1. Al5Ga3O12 (P1): optB88-vdW computed band gap Eg 3.8 eV
2. HgTl2PbBr4 (C2/m): optB88-vdW computed band gap Eg 1.9 eV